DFT results

PBEsol predicts that a (100)-oriented surface of orthorhombic TiW₂ (Fmmm, orthorhombic) (7.8 Å thick layer) has a work function of 4.08 eV.

PBEsol predicts that Si substituting for As (site 3 of 5) in In2Ga3As5 (R3m) (20% Si) has a calculated highest occupied to lowest unoccupied eigenvalue gap of 0.000 eV.

Stillinger-Weber (force field) gives tetragonal Hg₂TeSe (P4̄m2, tetragonal) a GH of 16.10 GPa, a Hill Young's modulus EH of 43.29 GPa, a formation energy referenced to the F4̄3m phases of HgTe and HgSe of 8.210 meV/atom, a polycrystalline Poisson's ratio ν (Hill average) of 0.345, a speed of sound (longitudinal, polycrystalline) of 2.881 km/s and a transverse sound velocity vt of the polycrystalline aggregate of 1.403 km/s.

PBE predicts that a (110)-oriented surface of tetragonal MnCoCuAl (P4mm, tetragonal) (8.3 Å thick layer) (remark: not the ground state) has an average nearest-neighbour interatomic distance of 2.474 angstrom, a film thickness measured between the outermost atomic centers of 6.496 angstrom and a minimum distance between any two atoms of 2.400 angstrom.

r²SCAN predicts that a (110)-oriented surface of CsCl-type rhodium aluminide (12.7 Å thick layer) has a calculated electronic band gap of 0.00 eV.

PBE+D3(BJ) predicts that a neutral missing Te atom (v(Te)) (next to 3 Sb) in a sheet of BiSbSeTe₂ (35-atom host supercell) has an ionization potential of 4.68 eV.

PBE gives Bi substituting for Si (site 3 of 4) in SiO2 (P1) (25% Bi) a net spin magnetization integrated over the cell of 1 μ_B and a max. atomic spin moment ms of 0.260 μ_B.

r²SCAN predicts that a (112̄0)-oriented surface of rhombohedral In₅P₂As₃ (R3m, rhombohedral) (8.6 Å thick layer) has an ionization potential of 5.28 eV.

PBE gives a (110)-oriented surface of monoclinic Ni₃Cd₂Sn₂ (C2/m, monoclinic) (11.6 Å thick layer) an average nearest-neighbour interatomic distance of 2.572 angstrom, a film thickness measured between the outermost atomic centers of 10.76 angstrom and a minimum distance between any two atoms of 2.520 angstrom.

PBE gives a slab model of the (010) surface of titanium monosilicide (TiSi) (thickness of about 8 Å, with substitution of the outermost Ti by Hf) an average nearest-neighbour interatomic distance of 2.640 angstrom, a distance between the outermost atomic planes of 6.896 angstrom and a nearest-neighbour distance from a substitution site to the rest of the slab of 2.646 angstrom.

PBE predicts that a (100)-oriented surface of orthorhombic In₅P₂As₂Sb (Imm2, orthorhombic) (4.4 Å thick layer) has an average nearest-neighbour interatomic distance of 2.590 angstrom, a film thickness measured between the outermost atomic centers of 3.371 angstrom and a minimum distance between any two atoms of 2.514 angstrom.

SevenNet-0 (machine-learned potential) predicts that a (311)-oriented surface of face-centered cubic lanthanum (10.8 Å thick layer) has an E_surf of 0.44 J m-2.

GW (G₀W₀@PBE) gives B1 sodium bromide a calculated electronic band gap of 6.77 eV. In the lab, it shows a band gap of 7.4 eV.

PET-OMAD-S (machine-learned potential) gives trigonal Sn₂GeSi (P3m1, trigonal) a min. optical phonon freq. at Γ (imag. as negative) of 31.43 1/cm.

SCAN predicts that rocksalt lead selenide has a maximum phonon frequency at Γ (simulation cell) of 100.9 1/cm.

rVV10 gives hexagonal aluminum nitride (AlN) (P6̄m2, hexagonal) an enthalpy of formation of -1.09 eV/atom. In experiments on AlN (wurtzite, P63mc), the formation enthalpy is -318.4 kJ/mol (300 K).

PBE gives tetragonal Ru₂Co₃Si₅ (P4/mmm, tetragonal) (remark: doubtful: it includes the strain energy of another functional's geometry) an enthalpy of formation of -0.44 eV/atom.

PBE predicts that neutral interstitial Se (Seᵢ) in orthorhombic NaCuSe (Cmme, orthorhombic) ((110) biaxial strain ε = +0.8%, 24-atom cell, relative to the pure elements) has a defect formation energy of 1.32 eV.

PBEsol predicts that a slab model of the (001) surface of hafnium carbide (HfC) (thickness: approx. 12 Å) has a lattice parameter a of 3.264 angstrom, an average nearest-neighbour interatomic distance of 2.258 angstrom and a distance between the outermost atomic planes of 9.223 angstrom.

PBE gives a (010)-oriented surface of orthorhombic zirconium digermanide (ZrGe₂) (Cmcm, orthorhombic) (22.3 Å thick layer) a N(E) within ~0.2 eV of EF of 0.298 states/eV per atom.

PET-OMat-S (machine-learned potential) gives Fe4Ni (I4/mmm) (remark: without LO-TO splitting) a highest-frequency Γ mode without LO–TO splitting of 280 1/cm.

PBE+D3(BJ) gives a sheet of PtSSe (P21/m) (2 layers) an electron affinity of 4.63 eV.

LDA gives a neutral Bi-on-Te antisite (Bi(Te)) (next to 2 Bi and 1 Sb) in a sheet of BiSbTe₃ (20-atom host supercell) (remark: doubtful) a work function of 5.05 eV.

revPBE+D3(BJ) gives a (110)-oriented surface of orthorhombic SnSiO₄ (C222₁, orthorhombic) (15.8 Å thick layer) an ionization potential of 8.39 eV.